First-principles data

rock-salt CdS (Fm-3m), P on S's site by r2SCAN with HSE06 band edges -> no. of unpaired electrons for defect charge +3 0.00, no. of unpaired electrons for defect charge +1 0.00, no. of unpaired electrons for defect charge 0 1, no. of unpaired electrons for defect charge -1 0.00